crystal & symmetry & system & theory & remark & strain-induced change in total energy [meV/atom] \\
\hline
Ru2HgSi & P4/mmm & +2.4% uniaxial strain along [110], other dimensions held & PBEsol & doubtful & 7.391 \\